First-principles data

1. gas-phase reaction TiCp2(OEt)2 → TiCp2(OEt) + OEt: a collision-limit estimate on ωB97M-V//PBE0-D3(BJ) (remark: not checked against measurements; unsure, as CCSD(T) disagrees) log₁₀ of the upper-bound high-pressure-limit rate coefficient in s⁻¹ at 200 °C -7.6, log₁₀ of the upper-bound high-pressure-limit rate coefficient in s⁻¹ at 300 °C -2.6, log₁₀ of the upper-bound high-pressure-limit rate coefficient in s⁻¹ at 400 °C 0.9
2. Mo(C<sub>6</sub>H<sub>6</sub>)<sub>2</sub> crystal, molecular crystal, space group Pa-3, 4 formula units per primitive cell, hypothetical packing copied from the Cr analogue: r²SCAN+rVV10//rev-vdW-DF2 (remark: the same calculation in rev-vdW-DF2 missed its lab check on differences between like compounds; the crystal wasn't fully relaxed) static sublimation energy without vibrational contributions 105.2 kJ mol⁻¹, ΔH<sub>sub</sub>(298 K) 100.4 kJ mol⁻¹
3. amorphous TiO2 with 4.1 OH per nm², reaction O-H* + Hf(MeCp)2Me(OMe) → O-Hf(MeCp)2(OMe)* + CH4 (Hf(MeCp)2Me(OMe) = methoxo(methyl)bis(methylcyclopentadienyl)hafnium), 1.46 nm² cell, gas at 10 Pa: transition-state theory on optB88-vdW//r²SCAN+rVV10 (remark: r2SCAN+rVV10 missed its lab check on sticking probabilities; one patch of a glass that a learned potential made) log10(k/s⁻¹) from the adsorbed state at 250 °C 9.6
4. bare TiN(100) surface, MoO2Br2 adsorbed on a full inhibitor layer of aniline (bound by aniline → C6H6N* + ½ H2; 4.5 per nm²), 1.78 nm² cell: rev-vdW-DF2//r²SCAN+rVV10 (remark: not checked against measurements; it binds more strongly between the inhibitors; its electronic state is in doubt) energy of molecular adsorption, with negative values meaning bound -0.37 eV